compound, space group, method, result
AgGe2Te4, P-42m, r2SCAN+rVV10, mean Bader effective charge QB of Ag 0.07 e; mean Bader effective charge QB of Ge 0.40 e; mean Bader effective charge QB of Te -0.22 e
monoclinic Ni2IrTe6, "C2/m, monoclinic", r2SCAN+rVV10, mean Bader effective charge QB of Ni 0.07 e; mean Bader effective charge QB of Ir -0.40 e; mean Bader effective charge QB of Te 0.04 e
monoclinic VCrP4, "Cm, monoclinic", r2SCAN meta-GGA, mean Bader effective charge QB of V 1.20 e; mean Bader effective charge QB of Cr 0.91 e; mean Bader effective charge QB of P -0.53 e
monoclinic yttrium sesquiselenide, "C2/c, monoclinic", r2SCAN+rVV10, mean Bader effective charge QB of Y 1.96 e; mean Bader effective charge QB of Se -1.31 e